## magnesium mercury oxide (Mg3HgO4) (P4/mmm, tetragonal)
SevenNet-l3i5 (machine-learned potential) results
V/N: 11.4 Å³/atom

## barium calcium beryllium antimonide (BaCaBeSb2) (Cmc21, orthorhombic), under 2 GPa pressure
AM05 results
V/N: 27.9 Å³/atom

## La6As2SbBiP2 (C2/m, monoclinic)
DFT-PBEsol results
V/N: 29.9 Å³/atom

## TiGeAs (I4mm, tetragonal)
hybrid DFT (HSE06) results
V/N: 15.7 Å³/atom